We ran LDA on Co8Al3C in P422, #89 (on the lattice of W8Al3C) and found that its net magnetization is 0.87 μ_B/atom.